compound; case; method; result
transition structure for formation of ReCl₄I and SiH₂ClI via gas-phase ligand exchange of ReCl₅ with SiH₂I₂; triplet pathway; ωB97X-V; "breaking rhenium–chlorine bond distance 2.52 Å; breaking-bond Re-Cl MBO 0.55; breaking silicon–iodine bond distance 2.79 Å; breaking-bond Si-I MBO 0.62; length of the forming Re–I bond 2.77 Å; Mayer bond order (MBO) of the Re–I bond being formed 0.72"
vapor-phase ligand metathesis of ReF₆ with Al(CH₃)₂Cl giving ReClF₅ and Al(CH₃)₂F; -; ωB97X-D3(BJ); "d(Re–Cl) of the new bond in the first product 2.24 Å; Re-Cl Mayer BO (bond formed, product 1) 1.22; partial atomic charge (Hirshfeld) on Re in product 1 0.84 e; interatomic distance R(Al-F) of the newly created bond in the second product 1.67 Å; Mayer bond order of the new Al-F bond in the second product 1.06; Al Hirshfeld charge (product 2) 0.65 e"